orthorhombic HfTi2SiO8 (space group #25), same cell size and shape as HfTi2GeO8
functional: revTPSS
calculated Eg: 1.82 eV